MgO₅Sb₂ (Cmcm, no. 63) by PBE (remark: doubtful: it includes the strain energy of another functional's geometry) => formation energy -1.51 eV/atom
Hf4S5TeSe2 (Cm) by MS2 (remark: doubtful: it includes the strain energy of another functional's geometry) => formation energy -1.45 eV/atom
AlGa₂N₄Y (Pm, no. 6) by PBEsol => formation energy -0.97 eV/atom
EuIr6Ge4 (P-6m2) by PBE+U => formation energy -0.40 eV/atom
CdP2 (P21/c) by r2SCAN => formation energy -0.19 eV/atom
LaNi4As2 (P42/mnm) by PBE => formation energy -0.58 eV/atom
ReSSe (P-3m1) by LDA (remark: doubtful: it includes the strain energy of another functional's geometry) => formation energy -0.31 eV/atom
GeIn₂O₆Zn (P6̄m2, no. 187) by MACE-MPA-0 (machine-learned potential) => formation energy -1.58 eV/atom
In4Se3S (P3m1) by r2SCAN+D3(BJ) => formation energy -0.69 eV/atom
B2TaNbO8 (I-4m2) by LDA => formation energy -3.10 eV/atom
tin nitride (P31c, no. 159) by MACE-MPA-0 (machine-learned potential) => formation energy 0.24 eV/atom
CuHg₃ (P6₃/mmc, no. 194) by PBEsol => formation energy 0.15 eV/atom